{"formula": "ordered Zn₀.₇₅Cd₀.₂₅S", "sg": "P-43m, #215", "xc": "r2SCAN meta-GGA", "mean atomic volume [Å³/atom]": 20.8}
{"formula": "GeSe₂", "sg": "P-3m1, #164", "case": "2D slab, 3-layer slab", "xc": "RPBE+D3", "density of states within about 0.2 eV of the Fermi energy [states/eV per atom]": 0.221}
{"formula": "InAl₂N₂P (11-20) surface", "sg": "P3m1, #156", "case": "film 6.9 angstroms in thickness", "xc": "r2SCAN meta-GGA", "mean nearest-neighbor separation [Å]": 1.963, "film thickness measured between the outermost atomic centers [Å]": 6.251, "shortest interatomic distance [Å]": 1.810}
{"formula": "HfPt3Se8", "sg": "P2/m", "case": "sheet, 2 layers", "xc": "PBE+D3(BJ)", "electron affinity χ [eV]": 4.70}